At the DFT-r2SCAN level, ordered Nb0.2Ta0.8 in I4/mmm, No. 139 (lattice parameters set to NbW4 values) shows a phonon-induced electrical resistivity parallel to the basal plane at 300 K of 11.95 μΩ·cm, a c-axis resistivity due to electron-phonon scattering at 300 K of 13.98 μΩ·cm, an e-ph coupling constant of 0.937 and a conduction-electron mean free path at 300 K of 3.749 nm.
According to DFT-PBEsol, Sc4ZrO4 in I4/m, No. 87 (lattice parameters set to Sc4ZrN4 values) has a phonon-induced electrical resistivity parallel to the basal plane at 300 K of 38.55 μΩ·cm, a c-axis resistivity due to electron-phonon scattering at 300 K of 83.55 μΩ·cm, an e-ph coupling constant of 0.677 and a conduction-electron mean free path at 300 K of 2.911 nm.